Computed values

Calculations on a nitrogen interstitial defect in zinc-blende boron phosphide (space group F-43m, #216) (charge -1) with HSE06 (remark: from a small supercell, whose images affect the defect strongly; rough, as an atom is too loosely held to be harmonic) yield a minimum principal value of the onsite force-constant tensor Φii of the nitrogen atom of 1.2 eV/Å², an on-site force constant of N along the intermediate principal axis of 11.1 eV/Å² and a N self-force constant along the stiffest principal axis of 82.1 eV/Å².